At the DFT-r2SCAN level, barium hafnium vanadium oxide (Ba3Hf2VO9) (space group P-3m1) shows a spin polarisation near the Fermi level of 99.53 % and a largest spin moment on one atom of 0.867 μB.
At the DFT (LDA) level, the intermetallic ZrTa2 (10-10) surface (space group P63/mmc) (14.4 Å film) shows a density of states within about 0.2 eV of the Fermi level of 1.385 states/eV per atom.
At the r2SCAN+SOC level, neutral Sc on the Zn site in intermetallic ScZrZn2 (space group P4/mmm) (32-atom cell) shows a density of states within about 0.4 eV of the Fermi level of 0.814 states/eV per atom.
At the N12 level, Hf2Fe2IrRhAlIn (space group I212121) shows a volume of 14.9 Å³ per atom.
According to MGGAC, nickel aluminum oxide (NiAl2O4) (space group I41/amd) has a density of states within about 0.4 eV of the Fermi level of 0.429 states/eV per atom, a spin polarisation near the Fermi level of -100 % and a largest spin moment on one atom of 1.697 μB.
According to DFT-PBEsol, Sb substituting for Mo in MoVSe2Te2 (space group P3m1) (1 in 4) (remark: doubtful: it includes the strain energy of another functional's geometry) has a substitution energy of 3.68 eV.
At the DFT-r2SCAN level, a neutral Sn monovacancy in intermetallic BaSrZn2Sn2 (space group P-3m1) (24-atom cell) shows a mean outward shift of the defect site's first shell of neighbours of 0.022 Å and a largest shift of a host atom of 0.063 Å.
According to HISS, the (100) face of mercury zinc sulfide (Hg2ZnS3) (space group Cmc21) (6.0 Å film) (remark: doubtful: it includes the strain energy of another functional's geometry) has a surface energy of 0.28 J/m².
According to DFT-PBEsol, neutral Cu on the P site in yttrium copper phosphide (YCuP) (space group P63/mmc) (24-atom cell, from the pure elements) has a formation energy of 3.47 eV.
At the PET-OMat-S (machine-learned potential) level, Y incorporated on the Tb sublattice in intermetallic TbAl2 (space group Fd-3m) (1 in 8) shows a substitution energy of -0.03 eV.
According to PBEsol+SOC, Nb incorporated on the Al sublattice in Heusler TiCo2Al (space group Fm-3m) (25% Nb) has a density of states within about 0.4 eV of the Fermi level of 0.840 states/eV per atom, a net spin moment of the cell of 5.376 μB, a largest spin moment on one atom of 0.736 μB and a largest orbital moment on one atom, in size of 0.024 μB.
At the WC level, titanium tantalum vanadium silicide (TiTa2VSi8) (space group C2) shows a density of states within about 0.4 eV of the Fermi level of 0.465 states/eV per atom.
At the optB88-vdW level, intermetallic PtIn (space group Pm-3m) shows a density of states within about 0.4 eV of the Fermi level of 0.401 states/eV per atom.
According to DFT-PBEsol, Mg3La4Ag (space group P4/mmm) has a density of states within about 0.4 eV of the Fermi level of 1.021 states/eV per atom.
At the DFT-HSE06 level, nickel silicide (Ni2Si) (space group I4/mmm) shows a density of states within about 0.4 eV of the Fermi level of 0.403 states/eV per atom.
At the DFT-HSE06 level, the (010) surface of CoNi2Se4 (space group C2/m) (7.2 Å film) (remark: doubtful: it includes the strain energy of another functional's geometry) shows a surface energy of 0.44 J/m².
At the HISS level, the (11-20) surface of InSiO3 (space group P-31m) (9.5 Å film) shows a calculated band gap of 4.47 eV.
At the PET-OMAD-S (machine-learned potential) level, neutral Te on the Zn site (site 3 of 3) in CdZn3S2Te2 (space group Pm) (32-atom cell, from the pure elements) shows a formation energy of 2.80 eV.
According to DFT-r2SCAN, Co substituting for Fe in CuFeI4 (space group C2) (1 in 6) has a net spin moment of the cell of 1 μB and a largest spin moment on one atom of 3.712 μB.
According to DFT-r2SCAN, the (001) surface of LuB12 (space group Fm-3m) (3.7 Å film) has a work function of 6.00 eV. In the lab, LuB12 (phase not stated) shows a work function of 4.3 eV (compact sample, effective value at 1900 K, thermionic emission).
At the DFT-r2SCAN level, a (100) thin film of silver zinc vanadium oxide (AgZnVO4) (about 8 Å thick, with Se for the outermost O) shows an electron affinity of 4.16 eV.
At the AM05 level, titanium chromium copper telluride (Ti2Cr2CuTe8) (space group Imm2) shows a density of states within about 0.4 eV of the Fermi level of 0.466 states/eV per atom, a spin polarisation near the Fermi level of 28.26 % and a largest spin moment on one atom of 3.000 μB.
According to DFT-r2SCAN, the intermetallic Ca2Pd2Ga (100) surface (space group C2/c) (19.1 Å film) has a density of states within about 0.2 eV of the Fermi level of 0.409 states/eV per atom.
At the DFT-PBEsol level, the intermetallic WNi2 (10-10) surface (space group P6/mmm) (10.5 Å film) shows a mean distance to the nearest neighbour of 2.388 Å, a distance between the film's outermost nuclei of 9.313 Å and a shortest distance between two atoms of 2.307 Å.